r²SCAN run on RhTeBr (Pnma, orthorhombic) finished: magnetic moment per atom = 0.00 μB per atom
DFT-LDA run on K2CdI2F2 (I4/mmm) finished: magnetic moment per atom = 0.00 μB per atom
r²SCAN run on Hf3Nb4Ag (P4/mmm) finished: magnetic moment per atom = 0.00 μB per atom
r²SCAN run on LiZrON (P4/mmm, tetragonal) finished: magnetic moment per atom = 0.00 μB per atom
rev-vdW-DF2 run on CdSb2Br2 (R-3m, rhombohedral) finished: magnetic moment per atom = 0.00 μB per atom
r²SCAN+rVV10 run on CsSn5 (P6/mmm, hexagonal) finished: magnetic moment per atom = 0.00 μB per atom
GGA-PBE run on Cu2PdGa (F-43m, cubic) finished: magnetic moment per atom = 0.00 μB per atom
r²SCAN+rVV10 run on CaMgTe2 (Pmc2_1, orthorhombic) finished: magnetic moment per atom = 0.00 μB per atom
r²SCAN+D4 run on Te3Cl2 (tritellurium dichloride) (P2/c, monoclinic) finished: magnetic moment per atom = 0.00 μB per atom
r²SCAN+rVV10 run on Nb2CP (P63/mmc) finished: magnetic moment per atom = 0.00 μB per atom
r²SCAN run on LiSi8 (P-43m, cubic) finished: magnetic moment per atom = 0.00 μB per atom
r²SCAN run on LiHg3 (Pm-3m) finished: magnetic moment per atom = 0.00 μB per atom
HSE run on LiAlSiO4 (I-4, tetragonal) finished: magnetic moment per atom = 0.00 μB per atom
HSE run on α-sodium aluminum hydride finished: magnetic moment per atom = 0.00 μB per atom
r²SCAN+rVV10 run on Ti2CS MAX phase finished: magnetic moment per atom = 0.00 μB per atom
r²SCAN+rVV10 run on LaCu4PO (P-3, trigonal) finished: magnetic moment per atom = 0.00 μB per atom